Calculated properties

| formula | space group | functional | remark | result |
|---|---|---|---|---|
| Zn4S3Te | Cm, No. 8 | N12 | doubtful | hole mass (harmonic mean over directions) 0.368 m_e |
| CdSnSeO6 | P312 | HLE16 | doubtful | hole mass (harmonic mean over directions) 5.962 m_e |
| HfNb2WO10 | P4mm, No. 99 | PBEsol | doubtful | hole mass (harmonic mean over directions) 0.595 m_e |
| InAl3P3Sb | Pmm2, No. 25 | LAK | - | hole mass (harmonic mean over directions) 0.318 m_e |
| RbVOBrCl3 | P1, No. 1 | PBEsol | doubtful | hole mass (harmonic mean over directions) 2.476 m_e |
| Cd3ZnTe4 | Pmm2, No. 25 | TASK | - | hole mass (harmonic mean over directions) 0.267 m_e |
| InGaAlP3 | Pmm2, No. 25 | PBEsol+D3(BJ) | - | hole mass (harmonic mean over directions) 0.255 m_e |
| Ag3Mg2BiO6 | C2/m, No. 12 | PBEsol | doubtful: the gap is so narrow that the bands may be inverted | hole mass (harmonic mean over directions) 1.082 m_e |
| Cd2Zn3Se2Te3 | R3m | r2SCAN+D4 | - | hole mass (harmonic mean over directions) 0.300 m_e |
| Cu2CdSiSe4 | I-42m, No. 121 | r2SCAN | - | hole mass (harmonic mean over directions) 0.332 m_e |
| CsCaP | P4/nmm, No. 129 | PBEsol+SOC | - | hole mass (harmonic mean over directions) 1.090 m_e |
| CaMg2NP | P4/mmm | LDA | - | hole mass (harmonic mean over directions) 0.132 m_e; median energy of the optical transitions 3.078 eV |
| Al4SiO8 | C2/m, No. 12 | r2SCAN+D3(BJ)-ATM | - | hole mass (harmonic mean over directions) 5.904 m_e |
| Ba2SnS4 | Ama2 | r2SCAN | - | hole mass (harmonic mean over directions) 0.867 m_e; highest zone-centre vibration of the computed cell 347.4 cm⁻¹ |
| Rb3TaSe2Po2 | Fmm2, No. 42 | PBEsol | - | hole mass (harmonic mean over directions) 0.768 m_e |
| Tl4H2SeSBr2 | Pm | r2SCAN | - | hole mass (harmonic mean over directions) 0.755 m_e; highest zone-centre vibration of the computed cell 2626 cm⁻¹; energy of mixing from Tl2HSBr and Tl2HSeBr in the P21/m structure 0.950 meV/atom |